ErPt2In (P63/mmc) by r2SCAN meta-GGA -> density of Er d states at the Fermi level 0.61 per eV per Er atom